DFT results

HISS run on intermetallic SrLaY2Co [#10], Zr atom occupying a La lattice site, 1/6 substitution finished: mean density of states in a window of roughly ±0.4 eV centred on EF = 0.840 states/eV per atom
PBEsol run on Zr3Al2O [P4132] finished: mean density of states in a window of roughly ±0.4 eV centred on EF = 0.509 states/eV per atom
N12 run on Nb4B2SnS [#38] (remark: doubtful: the average over energy may be far from the value at the Fermi level itself, and can even change the other way) finished: mean density of states in a window of roughly ±0.4 eV centred on EF = 0.425 states/eV per atom
r²SCAN run on intermetallic Ti2Sn [#194], Pb atom occupying a Ti lattice site (11-fold site), 1/24 substitution finished: mean density of states in a window of roughly ±0.4 eV centred on EF = 0.846 states/eV per atom
PBEsol run on intermetallic MgIr2In [#123], neutral Mg-on-Ir antisite, 32-atom simulation cell finished: mean density of states in a window of roughly ±0.4 eV centred on EF = 0.311 states/eV per atom
r²SCAN run on titanium manganese ruthenium silicide TiMnRuSi [#216], neutral C interstitial, 32-atom simulation cell finished: mean density of states in a window of roughly ±0.4 eV centred on EF = 0.332 states/eV per atom, spin polarization near the Fermi level = -56.12 %, total spin moment per cell = 5.961 Bohr magnetons
SOGGA11 run on magnesium rhodium nickel nitride MgRh2NiN [#123] finished: mean density of states in a window of roughly ±0.4 eV centred on EF = 0.780 states/eV per atom
HSE06 run on ordered BaGa1.5Al0.5 [#69] finished: mean density of states in a window of roughly ±0.4 eV centred on EF = 0.472 states/eV per atom
OFR2 run on niobium telluride Nb5Te4 [#87], Al atom occupying a Nb lattice site (7-fold site), 10% Al-doped finished: mean density of states in a window of roughly ±0.4 eV centred on EF = 0.456 states/eV per atom
GAM run on intermetallic Pt6AuGa [#123], neutral Pt vacancy (next to 4 Au and 8 Pt), 32-atom simulation cell finished: mean density of states in a window of roughly ±0.4 eV centred on EF = 0.900 states/eV per atom
MN15-L run on ordered HfTaS0.5Se3.5 [#156] finished: mean density of states in a window of roughly ±0.4 eV centred on EF = 0.342 states/eV per atom
r²SCAN run on intermetallic Hf5Co4Pd [#123], neutral Pd-on-Hf antisite (site 1 of 3), 40-atom simulation cell finished: mean density of states in a window of roughly ±0.4 eV centred on EF = 0.606 states/eV per atom, spin polarization near the Fermi level = 19.67 %, maximum spin magnetic moment on a single atom = 1.454 Bohr magnetons